Simulation summary

heptascandium decachloride (Sc7Cl10) (No. 12) by r²SCAN+rVV10//rev-vdW-DF2 (remark: not checked against measurements; has imaginary modes; open d shells are described poorly without a U; counts from a magnetic state of an element, which rev-vdW-DF2 finds nonmagnetic) -> ΔHf(298 K) from Sc(s) and Cl2(g, 1 bar), harmonic approximation -2.032 eV/atom
missing N atom near the interface of a Si2N2O film on Si(001), 0.7 Å from interface 2 in a-Si2N2O, coordinated by 3 Si by HSE06 (remark: one site in one model; one charge is only metastable; the defect moves or rebonds away from this site; this method missed its lab check) -> +1/-1 trap level above the valence band edge of amorphous Si2N2O 2.91 eV, thermodynamic transition level (+1/-1), energy below the conduction band minimum of amorphous Si2N2O 2.10 eV
copper atom replacing zirconium in a free-standing 1T-ZrS2 monolayer by rev-vdW-DF2 (remark: a lower bound, as the guest's own compounds aren't counted; not checked against measurements) -> ΔEf, neutral charge state, Zr-rich, Cu supplied by fcc Cu 6.34 eV, ΔEf, neutral charge state, S-rich, Cu supplied by fcc Cu 1.64 eV
indium-doped zinc blende AlN, 25 at.% on the cation sublattice, 0 GPa, Al36In12N48 quasirandom supercell, single configuration by r2SCAN (remark: not checked against measurements) -> total energy relative to the wurtzite structure -63.1 meV per formula unit
a-InGaZnO4 at a low density of 4.75 g/cm³, O atom (bonded to 2 In and 2 Zn at 1.97 to 2.34 Å), pristine structure from quench run 3 by LAK on r²SCAN geometries (remark: such values missed their lab check; a learned potential made the glass) -> electric quadrupole coupling constant C_Q of the O-17 nucleus -2.76 MHz
SrTiO3 perovskite, (110) film at +0.5% biaxial strain, space group Cc, pseudocubic axes a ≤ b, single domain at 0 K and fixed strain by LDA (remark: the same calculation in r2SCAN+rVV10 missed its lab check; a very soft mode makes the permittivity uncertain normal to the film; functionals disagree over twofold along one direction; functionals disagree on how polar it is; the cell is polar, so this may be a frozen ferroelectric's response; its symmetry isn't settled; omits the quantum motion that keeps real SrTiO3 non-polar) -> smallest principal value of the zero-frequency dielectric tensor 660, intermediate principal static dielectric constant 2490, largest eigenvalue of the static dielectric tensor 6150
aqueous species Zn(C3H2O4)(OH)(H2O)4⁻, octahedral, singlet, ligand bound by 1 carboxyl O; ligand, in any protonation state: malonate by ωB97M-V/SMD//B3LYP-D4 with 12 explicit outer waters -> total charge on the outer waters from IAO population analysis -0.30 e
nitrogen-on-oxygen substitutional defect in amorphous indium-gallium-zinc oxide (In:Ga:Zn molar ratio of 1:4:1), defect of charge 0, nitrogen–gallium bonds 1.85, 1.93 and 1.97 Å long by r2SCAN (remark: a learned potential made the glass) -> atoms-in-molecules (AIM) charge on that nitrogen atom -1.19 e
reaction Ru(C6H6)(chd)(g) + 12 (CH3)2NNH2(g) → Ru(s) + 12 CH3NCH2(g) + 12 HCN(g) + 19 H2(g), chd: 1,3-cyclohexadiene by RPBE//rev-vdW-DF2 (remark: this method missed its lab check, putting depositions too far uphill) -> ΔE_rxn (electronic) 15.95 eV, reaction free energy ΔG(T = 200 °C, pi = 1 bar for each gas) -10.75 eV, reaction free energy ΔG(T = 300 °C, pi = 1 bar for each gas) -15.14 eV, reaction free energy ΔG(T = 400 °C, pi = 1 bar for each gas) -19.60 eV
180° domain wall on the (100) plane in tetragonal KNbO3, under -2% biaxial strain in the plane normal to the polar axis by HSE06 on r²SCAN+rVV10 geometries (remark: not checked against measurements) -> areal energy density of the domain wall 24.9 mJ/m²
Li and Hf co-doped wurtzite AlN (8.33% and 16.7% of cation sites, respectively), single-domain, fully relaxed Al36Hf8Li4N48 supercell, one special quasi-random structure by r²SCAN+rVV10 (remark: not checked against measurements) -> elastic stiffness coefficient c11 (Voigt notation) 313 GPa, elastic stiffness coefficient c12 (Voigt notation) 130 GPa, elastic stiffness coefficient c13 (Voigt notation) 120 GPa, elastic stiffness coefficient c33 (Voigt notation) 234 GPa, elastic stiffness coefficient c44 (Voigt notation) 97 GPa
a-InGaO (In:Ga = 1:1), O atom (bonded to 1 In and 2 Ga; 3.63 Å from the defect) at interstitial H (charge -1; as a hydroxyl; nearest metals In at 2.7 Å, In at 2.7 Å, Ga at 2.9 Å, In at 3.0 Å and In at 3.0 Å) by r2SCAN (remark: such values missed their lab check; a learned potential made the glass; metals trap two of the electrons, and in HSE06 such forms are almost never as stable as charge +1) -> electric quadrupole coupling constant C_Q of the O-17 nucleus 5.87 MHz, ηQ 0.30
amorphous SiO2 with 4.1×10¹⁴ OH/cm², reaction O-H* + Ru(C6H6)(chd) → O-Ru(C6H6)(chd·H)* (Ru(C6H6)(chd) = (benzene)(1,3-cyclohexadiene)ruthenium) at a full inhibitor layer of bis(dimethylamino)dimethylsilane (bound by SiMe2(NMe2)2 + H* → SiC4H12N* + C2H7N; 2.1 per nm²), less one molecule per cell,, 1.45 nm² periodic slab, gas held at 10 Pa by transition-state theory on HSE06-D3(BJ)//r²SCAN+rVV10 (remark: not checked against measurements; from a constrained structure, not a true saddle; one patch of a glass that a learned potential made; the product can fall back, so it assumes a further step that takes 1 s; the reference layer relaxed to a lower form; the slab has a lower form; with estimated vibrations) -> log₁₀ of the net reaction rate per surface site (s⁻¹) at 150 °C, side reactions ignored -15.6, log₁₀ of the net reaction rate per surface site (s⁻¹) at 250 °C, side reactions ignored -13.7, log₁₀ of the net reaction rate per surface site (s⁻¹) at 350 °C, side reactions ignored -13.9
amorphous 1:1:2 indium-gallium-zinc oxide, Zn atom (with a share of the trapped electrons; neighbours O at 1.95, 2.01 and 2.03 Å; nearest metal In at 2.53 Å; 1.66 Å from the defect) at an O vacancy (charge 0; the missing O was bonded to 2 In and 2 Zn; nearest metals Zn at 1.7 Å, In at 2.2 Å, In at 2.6 Å, Zn at 3.0 Å and Ga at 3.1 Å) by r2SCAN (remark: a learned potential made the glass) -> ns(defect) − ns(no defect) within the same atom's sphere 0.07
amorphous SiCN:H dielectric whose H atomic fraction is 21% (represented by Si46N32C26H28), one NH3 molecule by transition-state theory on PBE0-D3(BJ) on r²SCAN+rVV10 geometries (remark: not checked against measurements; the glass is a bond-switching model; for the intact gas, which may also react with the glass; uncertain by an order of magnitude or more; a real film may be far more permeable; in some cells one of the path's saddles is unconfirmed, so the barrier may be too low, or a lower path may be missing, or counted from a lower form of the glass) -> log₁₀[P/(mol m⁻¹ s⁻¹ Pa⁻¹)] for the dilute gas at 200 °C, 5-cell median -35.5, log₁₀[P/(mol m⁻¹ s⁻¹ Pa⁻¹)] for the dilute gas at 400 °C, 5-cell median -29.7
Ta- and N-doped o-HfO2 (Pca2₁), Ta on 6.25% of cation sites and N on 3.12% of anion sites, at zero stress, single quasirandom Hf30Ta2O62N2 supercell without domain walls, tensor axes: 1 long axis, 3 along P (P = 0 in fluorite) by r2SCAN (remark: not checked against measurements) -> piezoelectric coefficient d33 -1.2 pm/V, piezoelectric coefficient d31 -4.6 pm/V, piezoelectric coefficient d32 -1.9 pm/V, piezoelectric coefficient d15 -4.1 pm/V, piezoelectric coefficient d24 7.1 pm/V, thin-film piezoelectric coefficient d33,f along c, substrate-clamped -3.03 pm/V
zinc-blende gallium monophosphide (No. 216), Ge replacing Ga (Ge_{Ga}), q = +1 by r2SCAN -> isotropic on-site force constant of Ge 13.2 eV/Å²
InP (110) surface, bare before adsorption, with 8.2 × 10¹⁴ Cl atoms/cm² adsorbed, reaction Cl(g) → Cl(surface), 1.47 nm² surface cell by rev-vdW-DF2//r²SCAN+rVV10 (remark: r2SCAN+rVV10 missed its lab check on metals; a rebuilt layer, which a real surface needn't reach) -> cumulative average reaction energy up to this coverage, starting from zero -3.04 eV
MnP-type iridium monosilicide (No. 62) by r²SCAN+SOC (remark: not checked against measurements; the phonons aren't converged; the lattice has imaginary phonons at 295 K in one or more functionals) -> a-axis ρ₀λ figure of merit in the constant-mean-free-path approximation 66.3 ×10⁻¹⁶ Ω m², resistivity–mean free path product for transport along b, constant-λ approximation 8.35 ×10⁻¹⁶ Ω m², ρ₀λ product along c (constant mean free path approximation) 26.3 ×10⁻¹⁶ Ω m², direction-averaged ρ₀λ product (constant mean free path approximation) 17.4 ×10⁻¹⁶ Ω m²
atomic hydrogen adsorbed on molybdenum (321) with carbon preadsorbed at 5.4 atoms/nm², surface cell area 1.11 nm² by rev-vdW-DF2 (remark: this method missed its lab check on clean surfaces; the surface itself rearranges; the layer rearranges into a lower form than its reference; the layer has a lower arrangement that the search missed) -> E_form (ref. H2(g)) -0.99 eV, ΔΔE_ads vs. clean surface (positive = weaker binding) -0.23 eV
cobalt monosilicide (CoSi) (No. 198), free-standing (100) slab, 1.75 nm thick,, slab of 32 atomic layers ending in Co/Si on each side, both truncated 1.32 Å above the next Co/Si plane, 300 K, current flow along the in-plane <100> axis of lower conductance by RPBE on rescaled r²SCAN geometries (remark: not checked against measurements; functionals differ widely on its moments) -> ballistic-limit G/W (chemical potential shift Δμ = -0.2 eV) 5.45 G₀/nm, ballistic-limit G/W (chemical potential shift Δμ = -0.1 eV) 5.27 G₀/nm, ballistic-limit G/W (chemical potential shift Δμ = +0.1 eV) 4.17 G₀/nm, ballistic-limit G/W (chemical potential shift Δμ = +0.2 eV) 3.96 G₀/nm
gas-phase dissociative ionization e⁻ + 1-C6H12 → CH3CH2CH2CHCHCH2 + H⁺ + 2 e⁻, parent molecule: 1-hexene by B2GP-PLYP-D3(BJ)//ωB97X-D3(BJ) (remark: this method's mean absolute error is over its lab check's limit) -> 0 K thermochemical threshold energy 17.09 eV
sandwich of non-crystalline Al2O3 between tungsten (110) slabs enriched in oxygen by 6.2 atoms per nm², Al atom (bonded to 4 O at 1.69 to 1.81 Å; 5.4 Å into the amorphous Al2O3 from the electrode's outer plane) in a stack by PBEsol ΔSCF on r²SCAN geometries (remark: atoms' shifts narrowly missed their lab check; one small model of the interface; the stack has a lower, rebuilt form; the oxide's binding energies are probably too high) -> Fermi-level-referenced Al 2p binding energy (calibrated with one measured line) 74.95 eV
wurtzite aluminium nitride, complex of Si replacing Al and a vacant Al site (Si_{Al}–Va_{Al}), at the global minimum of its migration energy profile by PBEsol (remark: a rival form or path lies close; not checked against measurements) -> relaxation volume of the defect with charge -2, electron chemical potential at the VBM 1.4 Å³, relaxation volume ΔV_rel of the -2 charge state, Fermi energy at the conduction band edge -11.8 Å³